First-principles data

crystal; space group; case; theory; remark; substitution energy [eV]
InGa6As7; Cm; P substituting for As (site 5 of 7), 1 in 21; optB86b-vdW; doubtful: it includes the strain energy of another functional's geometry; -0.1